DFT results

DFT-LDA run on orthorhombic Cu2NiCo in Pmm2, No. 25 (remark: doubtful: it includes the strain energy of another functional's geometry) finished: heat of formation = 0.16 eV per atom
MACE-MPA-0 (machine-learned potential) run on trigonal Ge3Sb4 in P31c, No. 159 finished: heat of formation = 0.20 eV per atom
SevenNet-l3i5 (machine-learned potential) run on rhombohedral Zn3Cd2O5 in R3m, No. 160 finished: heat of formation = -1.22 eV per atom
r²SCAN run on orthorhombic HfGe2SiO8 in Cmm2, No. 35 (remark: doubtful: it includes the strain energy of another functional's geometry) finished: heat of formation = -2.45 eV per atom
GGA-PBE run on monoclinic Sc3InO6 in Cm, No. 8 finished: heat of formation = -2.98 eV per atom
GGA-PBE run on tetragonal NbZrPb2O6 in I4mm, No. 107 finished: heat of formation = -2.23 eV per atom
r²SCAN run on hexagonal TlZr2C in P63/mmc, No. 194 finished: heat of formation = -0.79 eV per atom
PBE+D3(BJ) run on monoclinic Mo2S3Se in Cm, No. 8 finished: heat of formation = -0.94 eV per atom